## SnSi5 (space group Imm2)
PW91 results
remark: doubtful: it includes the strain energy of another functional's geometry
ΔHf: 0.08 eV atom⁻¹

## ordered Ta0.25Nb0.75N (space group Imm2), (100) surface plane, 7.3 Å thin film
DFT (LDA) results
D(E) averaged from about 0.2 eV below to about 0.2 eV above EF: 0.555 states/eV per atom

## NaS2 (space group I-42d), (110) surface, 3.4 Å film
HSE06@PBE results
E_vac − E_VBM: 5.95 eV

## Sc3InAlN5 (space group R3m), Co replacing Al (CoAl), 1 out of 4
SevenNet-l3i5+D3(BJ) (machine-learned potential) results
substitution energy: 3.83 eV

## Ba2TiPbO6 (space group P4mm)
SevenNet-0 (machine-learned potential) results
bulk modulus B: 99 GPa

## MnP-type MoAs (space group Pnma), (001) surface, 6.4 Å film
PET-OMat-S (machine-learned potential) results
specific surface energy: 1.61 J/m²

## MnFe2Ni3 (space group P2/m)
MEAM (force field) results
bulk modulus B: 172 GPa

## Li2CdSiGe2 (space group R3m), neutral Ge antisite on the Si site (GeSi), 24-site supercell, all Δμ = 0 relative to the elemental phases
DFT-PBE results
formation enthalpy: -0.29 eV

## Mg3Cd3Zn6Se4S8 (space group Cm)
PET-MAD-S 1.6 (machine-learned potential) results
ΔHf: -1.06 eV atom⁻¹

## Pb3CdS4 (space group R-3m)
DFT-PBE results
ΔHf: -0.52 eV atom⁻¹

## HfSeS (space group P-3m1), I replacing Se (ISe) (site 1 of 2), 1 out of 16
PBE+rVV10L results
remark: doubtful
net spin magnetisation per cell: 0.217 μ_B
maximum local spin moment: 0.032 μ_B

## PdAg3 (space group I4/mmm)
DFT-PBE results
volume per atom: 17.1 Å^3/atom

## Pd2As (space group P31m)
DFT (r2SCAN) results
D(E) averaged from about 0.4 eV below to about 0.4 eV above EF: 0.502 states/eV per atom

## MoReS4 (space group Pmma), sheet, 1 layer
DFT (r2SCAN) results
remark: doubtful: it includes the strain energy of another functional's geometry
ΔHf: -0.68 eV atom⁻¹

## ScGaAlN3 (space group I4mm), (110) surface plane, 8.6 Å thin film
SCAN results
remark: doubtful: it includes the strain energy of another functional's geometry
specific surface energy: 1.03 J/m²

## ordered Ta0.5Nb0.5N (space group P-6m2)
PET-OMAD-S (machine-learned potential) results
remark: without LO-TO splitting
highest Γ-point phonon frequency: 663 1/cm

## Ta7NbC8 (space group C2/m), neutral Ta vacancy (site 1 of 4), 32-atom cell, from the pure elements
DFT-PBEsol results
remark: doubtful: it includes the strain energy of another functional's geometry
formation enthalpy: 5.02 eV

## ordered Si1.5Ge0.5C (space group I-4m2), (100) surface plane, 6.5 Å thin film
DFT-PBE results
workfunction: 4.63 eV

## PdNi (space group C2/m)
MACE-MPA-0 (machine-learned potential) results
volume per atom: 13.3 Å^3/atom

## CdSiN2 (space group R3m)
DFT-PBE results
volume per atom: 12.5 Å^3/atom

## ordered Ru2As0.5P0.5 (space group P4mm), Zn replacing As (ZnAs), 1 out of 4
DFT-PBEsol results
D(E) averaged from about 0.4 eV below to about 0.4 eV above EF: 0.968 states/eV per atom

## ScBiSb2Se6, Mn replacing Sc (MnSc) in a sheet, 1 out of 4
hybrid DFT (HSE06) results
remark: doubtful
E_vac − E_VBM: 6.24 eV

## cubic VFeSb, (110) surface plane, 10.2 Å thin film
revTPSS results
remark: doubtful: it includes the strain energy of another functional's geometry
specific surface energy: 2.23 J/m²

## ordered Zr0.2Ti0.8N (space group I4/m), (001) surface plane, 6.4 Å thin film
DFT-PBEsol results
remark: doubtful
D(E) averaged from about 0.2 eV below to about 0.2 eV above EF: 0.440 states/eV per atom